With r²SCAN+rVV10, we obtain for TaNF$_2$ in #194 a calculated density of 6.44 g/cm³, an E$_{compound}$ − E$_{competing}$ phases of 304 meV atom⁻¹ and an atomisation energy per atom of 6.04 eV atom⁻¹.

Calculations on CuCo$_4$Pd$_2$Te$_{12}$ in #5 with r²SCAN+rVV10 yield a heat of formation of -0.20 eV atom⁻¹.

With r2SCAN meta-GGA, we obtain for PbSn$_3$O$_8$ in #65 a magnetization M of 0.00 μ_B/atom.

Calculations on Tm$_4$Ir$_3$Pt$_9$ in #221 with r2SCAN meta-GGA yield a calculated density of 18.95 g/cm³, an E$_{compound}$ − E$_{competing}$ phases of 49 meV atom⁻¹ and a DOS at the Fermi level of 0.69 per eV per atom.

With r2SCAN meta-GGA, we obtain for a (001)-oriented surface of SnTe$_3$ in #123 (remark: on the SnTe side of (001), O next to Sn, H to Te) a r2SCAN E$_{act}$ for H$_2$O_ads dissociation of 1.27 eV, an E$_a$(H$_2$O(g) dissociative adsorption, r2SCAN) of 0.98 eV, an E$_{ads}$(dissociated H$_2$O, adjacent fragments, r2SCAN) of 0.83 eV and a transition-state energy E$_{TS}$ for dissociative adsorption of H$_2$O (r²SCAN) of 0.98 eV.

Calculations on alumotantite (aluminum tantalate) with r2SCAN meta-GGA yield a calculated density of 7.52 g/cm³, an E$_{compound}$ − E$_{competing}$ phases of -27 meV atom⁻¹ and an atomisation energy per atom of 7.03 eV atom⁻¹. Experimentally, it has a density of 7.47 g/cm³ (alumotantite).

With r2SCAN meta-GGA, we obtain for a (01$\bar{1}$2)-oriented surface of ScCuSb in #160 a surface energy per unit area of 1.32 J/m2.

Calculations on Sc$_4$ZnSb$_5$ in #87 with r²SCAN+rVV10 yield a calculated density of 5.67 g/cm³, an E$_{compound}$ − E$_{competing}$ phases of 132 meV atom⁻¹, an atomisation energy per atom of 4.03 eV atom⁻¹ and a DOS at the Fermi level of 0.40 per eV per atom.

With r²SCANh, we obtain for MoGa$_6$Al$_7$Sb$_6$As$_7$O in #1 a V/N of 24.7 Å3/atom.

Calculations on HgCr$_2$O$_7$ in #4 with r²SCAN+U yield a V/N of 17.5 Å3/atom.

Calculations on BiBO3 in R-3c with DD-r²SCANH with spin-orbit coupling yield a computed band-gap energy of 3.74 eV.

With r2SCAN meta-GGA, we obtain for La$_2$Al$_9$ in #63 a heat of formation of -0.33 eV atom⁻¹.